r2SCAN with HSE06 band edges gives a N vacancy defect in Sr₅Ge₂N₆ (C2/c, no. 15) (at (0.22, 0.07, 0.44), Wyckoff 8f) a full width at half maximum of the emission band at room temperature for electron capture at charge +2 of 0.49 eV.